* Ca2MgGaN3 (Cm), gap: HSE06, wavelength: 589, thickness: 500: r2SCAN with independent particles and HSE06's gap, at long wavelengths long-wave refractive index by independent particles 2.31, long-wave birefringence by independent particles 0.085
* Sc2NiCu (Fm-3m): PBE net moment 0.00 μB per atom
* NbCO4 (Cmmm): r²SCAN electronic permittivity 3.87
* Cd4N2Te (R3): DD-RSH-CAM with spin-orbit coupling calculated band gap 1.46 eV
* Ca3GeS4 (R3m): r²SCAN mean electron mass 0.27 electron masses
* BiCd2VO6 (Cmc2_1): r²SCAN hydrostatic piezoelectric coefficient 2.4 pC/N, least principal strain coefficient in a field along the polar axis -0.9 pC/N, largest piezoelectric shear coefficient 10.0 pC/N, largest coupling of a shear thickness vibration 2.4 %
* Sr2LuIn3O8 (Pmn21): r2SCAN, averaged at 300 K mean hole mass 5.14 mₑ
* Ag2PdCl4 (P4/mmm): r2SCAN+rVV10 with independent particles and HSE06's gap electronic permittivity by independent particles 4.34, spread of the onset of absorption between polarisations 1.47 eV, limiting solar efficiency of a film 500 nm thick 2.9 %, absorption coefficient at 589 nm 0.00 per μm